crystal  space group  theory  permittivity at 633 nm (ε1)  permittivity at 633 nm (ε2)
Ti3Cu  P4/mmm  r²SCAN  -10  19
Ir2HfSi  Cmcm  r²SCAN  10  16
Ba2Au7Zn  P-4m2  r²SCAN  -6.2  14
Sc4PtGa3  P4/mmm  r²SCAN  -2.6  22